## Ba₄Ge in I4/m
DFT-PBEsol results
lowest ω_opt(Γ) (< 0 if imaginary): 42.61 cm-1